crystal & symmetry & theory & remark & result \\
\hline
SrScPd2Al & I-4m2 & PBEsol & - & volume per atom 21.2 Å³/atom \\
ordered Hf0.25Zr0.75Al & Cm & PET-OMAD-S (machine-learned potential) & without LO-TO splitting & top zone-centre optical mode 382 cm⁻¹ \\